Simulation summary

tetragonal SnGeSi5C [I-4] by DFT (PBEsol) (remark: doubtful) → hole mass (harmonic mean over directions) 0.283 m_e
orthorhombic Cd2HgS3 [Cmc2_1] by SevenNet-0+D3(BJ) (machine-learned potential) → energy of formation -0.51 eV per atom
zinc-blende ZnS [F-43m], Au substituting for Zn, 3.7% Au by DD-RSH-CAM (remark: doubtful: the cells may be in different spin or electronic states, so their differences needn't come from the stated change) → calculated widest gap near the Fermi level 2.381 eV [expt.: undoped ZnS (cubic, F-43m): band gap = 3.8 eV (single crystal)]
hexagonal BaNi2Si(10-10) surface [P6_3/mmc], d_slab = 13.9 Å by SevenNet-l3i5 (machine-learned potential) → surface energy 1.06 J/m²
MgTaGe, (001)-oriented slab, about 14 Å thick, orientation given in the ordered crystal's axes, with cadmium in place of the outermost magnesium by HISS → calculated band gap 0.00 eV
monoclinic Pd2SeS3 [P2_1], neutral Se monovacancy, 24 atoms per supercell by HISS → calculated widest gap near the Fermi level 1.132 eV, calculated gap between filled and empty levels 1.132 eV
rhombohedral MgBi2Te4 [R-3m], 2D sheet, 2-layer stack by rVV10 → hole mass (harmonic mean over directions) 0.771 m_e
orthorhombic RaBiO2I [Cmcm], Te incorporated on the I sublattice, 1/8 substitution by hybrid DFT (HSE06) → lattice constant a 6.191 Å, lattice constant b 14.99 Å, lattice constant c 5.854 Å, mean distance from the doped site to its 21 nearest neighbours 4.172 Å, change in volume per atom 0.399 %